V_C^{0} in lutetium nickel borocarbide (LuNi2B2C) [I4/mmm] (30-atom simulation cell, with respect to the elemental phases) was studied in PET-MAD-S 1.6 (machine-learned potential), where its formation energy E_f equals 1.11 eV.